Calculated properties

crystal	symmetry	system	theory	remark	result
LiBa2ReN4	P21/m	W substituting for Re, 12.5% W	PBEsol	-	net μ_spin per cell 1 Bohr magnetons; maximum site-projected spin moment 0.320 Bohr magnetons
Rb3K2AgSb2 (rubidium potassium silver antimonide)	R-3m, No. 166	neutral V_Rb center (next to 6 K, 2 Rb and 6 Sb), 32-atom cell	LDA	doubtful: the moment doesn't fit the electron count, so bands are partly filled on this k-mesh	net μ_spin per cell 0.691 Bohr magnetons; maximum site-projected spin moment 0.068 Bohr magnetons
Mo2STe3	P-6m2	neutral S-on-Mo antisite (site 2 of 3), 36-atom cell	LDA	doubtful	net μ_spin per cell 0.000 Bohr magnetons
Ba2OsH6	Fm-3m	neutral H vacancy, 36-atom cell	PBEsol	-	net μ_spin per cell 0.998 Bohr magnetons; maximum site-projected spin moment 0.251 Bohr magnetons
Mg-Ti-Cu compound MgTiCu4	P4/mmm, No. 123	neutral V_Cu center (14-fold site), 24-atom cell	MS1	doubtful	net μ_spin per cell 3.379 Bohr magnetons
LaAlO3 (lanthanum aluminum oxide)	Imma, No. 74	Ge_Al center, 25% Ge	r2SCAN	doubtful	net μ_spin per cell 0.415 Bohr magnetons; maximum site-projected spin moment 0.061 Bohr magnetons
La4Ti3O12 (lanthanum titanium oxide)	R-3, No. 148	Ta_Ti center (site 2 of 2), 1 in 6	PBEsol	-	net μ_spin per cell 1 Bohr magnetons; maximum site-projected spin moment 0.261 Bohr magnetons
FeCo2Ga	Fm-3m	Na substituting for Fe, 1 in 8	PBEsol	-	net μ_spin per cell 33.42 Bohr magnetons; maximum site-projected spin moment 2.762 Bohr magnetons
Sr2RuAgO6 (strontium ruthenium silver oxide)	R3, No. 146	Eu_Sr center (6-fold site), 1 in 8	r2SCAN	-	net μ_spin per cell 11 Bohr magnetons; maximum site-projected spin moment 6.210 Bohr magnetons
K2NaGaI4	P2/m	Se substituting for I (next to 2 Ga, 3 K and 1 Na), 25% Se	LDA	doubtful	net μ_spin per cell 0.197 Bohr magnetons; maximum site-projected spin moment 0.052 Bohr magnetons
ordered Ga0.5Al0.5P0.875As0.125	R3m, No. 160	neutral V_Ga center (site 3 of 4), 48-atom cell	r2SCAN	doubtful	net μ_spin per cell 1 Bohr magnetons
AgP2VS6	-	Sb_P center in a sheet, 1 in 4	r2SCAN	not the ground state	net μ_spin per cell 4 Bohr magnetons; maximum site-projected spin moment 1.886 Bohr magnetons
hexagonal Rb2GeF6	P6_3mc, No. 186	Ra_Rb center (site 1 of 2), 1 in 8	r2SCAN	doubtful: the cell isn't fully relaxed	net μ_spin per cell 1 Bohr magnetons; maximum site-projected spin moment 0.285 Bohr magnetons
InPO4	I4_1/amd, No. 141	neutral V_P center, 36-atom cell	PBEsol	-	net μ_spin per cell 1 Bohr magnetons; maximum site-projected spin moment 0.283 Bohr magnetons
C15 Co2Nb	Fd-3m, No. 227	Li_Nb center, 1 in 8	LDA	doubtful	net μ_spin per cell 0.005 Bohr magnetons; maximum site-projected spin moment 0.001 Bohr magnetons
ordered Sr0.75Ca0.25O	Pm-3m, No. 221	F_O center (next to 6 Sr), 1 in 16	HSE06	doubtful	net μ_spin per cell 0.000 Bohr magnetons; maximum site-projected spin moment 0.000 Bohr magnetons
Y<sub>2</sub>C<sub>3</sub>N<sub>6</sub>	C2/m, No. 12	Mn at the Y position, 25% Mn	BEEF-vdW	-	net μ_spin per cell 4 Bohr magnetons; maximum site-projected spin moment 3.847 Bohr magnetons
CrZnPO5	P-1, No. 2	neutral Li_i center, 32-atom cell	MS-B86bl	doubtful: the moment doesn't fit the electron count, so bands are partly filled on this k-mesh	net μ_spin per cell 0.646 Bohr magnetons; maximum site-projected spin moment 3.298 Bohr magnetons
CsCr5S8 (cesium chromium sulfide)	C2/m, No. 12	Se_S center (site 1 of 4), 1 in 16	r2SCAN	not the ground state	net μ_spin per cell 30 Bohr magnetons; maximum site-projected spin moment 2.939 Bohr magnetons
CaMgTi2O6 (calcium magnesium titanium oxide)	R3, No. 146	Ag_Mg center, 1 in 4	r2SCAN+D3(BJ)-ATM	-	net μ_spin per cell 1 Bohr magnetons; maximum site-projected spin moment 0.432 Bohr magnetons
spinel ZnSc2O4	-	Cu_Zn center, 1 in 4	PBEsol	-	net μ_spin per cell 1 Bohr magnetons; maximum site-projected spin moment 0.608 Bohr magnetons
InAl6Sb7 (indium aluminum antimonide)	R3m, No. 160	neutral V_Sb center (site 6 of 7), 42-atom cell	HSE06	doubtful	net μ_spin per cell 0.000 Bohr magnetons; maximum site-projected spin moment 0.000 Bohr magnetons
AuBa2O2Cl	R-3m, No. 166	neutral V_Ba center, 42-atom cell	PBEsol	-	net μ_spin per cell 2 Bohr magnetons; maximum site-projected spin moment 0.175 Bohr magnetons
SrTeO3	P2_1/c, No. 14	P_O center (site 3 of 3), 1 in 24	r2SCAN+rVV10	-	net μ_spin per cell 1 Bohr magnetons; maximum site-projected spin moment 0.356 Bohr magnetons
Mg2CdSe3 (magnesium cadmium selenide)	Cc, No. 9	P_Se center (site 2 of 3), 1 in 18	PBEsol	-	net μ_spin per cell 1 Bohr magnetons; maximum site-projected spin moment 0.327 Bohr magnetons
beta-cristobalite SiO2	I-42d, No. 122	Bi_Si center, 25% Bi	PBEsol	-	net μ_spin per cell 1 Bohr magnetons; maximum site-projected spin moment 0.265 Bohr magnetons
NiCo2O4 (nickel cobalt oxide)	I4_1/amd, No. 141	neutral V_O center, 28-atom cell	HSE06	-	net μ_spin per cell 8 Bohr magnetons; maximum site-projected spin moment 1.716 Bohr magnetons
CoSb2O6	P-31m, No. 162	neutral V_Sb center, 27-atom cell	PBEsol	not the ground state; doubtful: the moment doesn't fit the electron count, so bands are partly filled on this k-mesh	net μ_spin per cell 10.41 Bohr magnetons; maximum site-projected spin moment 2.312 Bohr magnetons
Cs2Sb2Al2O7	P-3m1, No. 164	Ba_Cs center, 1 in 6	PBEsol+D3	doubtful	net μ_spin per cell 0.462 Bohr magnetons; maximum site-projected spin moment 0.060 Bohr magnetons
rutile GeO2	P4_2/mnm, No. 136	Ta_Ge center, 1 in 8	r2SCAN+D3(BJ)-ATM	-	net μ_spin per cell 0.969 Bohr magnetons
LiH2SeI	Pmma	As substituting for Se, 1 in 8	LDA	-	net μ_spin per cell 1 Bohr magnetons; maximum site-projected spin moment 0.304 Bohr magnetons
Gd3SnO (gadolinium tin oxide)	C222, No. 21	Si_Sn center, 1 in 6	HSE06	-	net μ_spin per cell 0.311 Bohr magnetons; maximum site-projected spin moment 7.141 Bohr magnetons